{"compound": "CoPd5Pb2Bi2Se4", "space_group": "Cm", "method": "r2SCAN", "remark": "the magnetic order is undecided", "magnetic moment per atom [μ_B/atom]": 0.0}
{"compound": "Rh₄₀Be₁₉Si₂₁", "space_group": "P4/mmm", "method": "r2SCAN", "density [g/cm3]": 8.73, "E_compound − E_competing phases [meV per atom]": 25, "atomisation energy per atom [eV/atom]": 5.68, "DOS(EF) [per eV per atom]": 0.24}